Compound  Space group  Method  Remark  Minimum direct energy gap less the fundamental gap with the dielectric-dependent hybrid DD-r²SCANH [eV]
orthorhombic RbSnI2Cl  Pnma  DD-r2SCANH with spin-orbit coupling  -  0.00
tetragonal TlCuO  I-4m2  DD-r2SCANH with spin-orbit coupling  -  0.25
tetragonal bismuth orthophosphate (BiPO4)  I41/a  DD-r2SCANH with spin-orbit coupling  -  0.02
hexagonal boron nitride (BN)  P-6m2  DD-r2SCANH  -  0.28
KBr2F  P-6m2  DD-r2SCANH with spin-orbit coupling  -  0.00
trigonal barium zinc oxide (BaZnO2)  P3121  DD-r2SCANH with spin-orbit coupling  -  0.02
trigonal RbSc(HPO3)2  P-3m1  DD-r2SCANH with spin-orbit coupling  -  0.09
orthorhombic dicalcium silicide  -  DD-r2SCANH  -  0.00
hexagonal caesium magnesium chloride (CsMgCl3)  P63/mmc  DD-r2SCANH with spin-orbit coupling  -  0.00
orthorhombic LiAl3B2O8  Pmc21  DD-r2SCANH  -  0.05
tetragonal lanthanum oxide fluoride  -  DD-r2SCANH with spin-orbit coupling  -  0.12
monoclinic praseodymium pentaphosphide (PrP5)  P21/m  DD-r2SCANH  4f levels left out  0.90
Pr4O4Se3  Amm2  DD-r2SCANH  4f levels left out  0.00
monoclinic Ca3H2CO4  C2  DD-r2SCANH  -  0.00
trigonal Mg4Nb2O9  P-3c1  DD-r2SCANH with spin-orbit coupling  -  0.00
HgCdO2  C2/m  DD-r2SCANH with spin-orbit coupling  -  0.04